Simulation summary

DFT-r2SCAN gives Cd6HgTe7 (space group R3m) a conduction-band effective mass of 0.07 m0.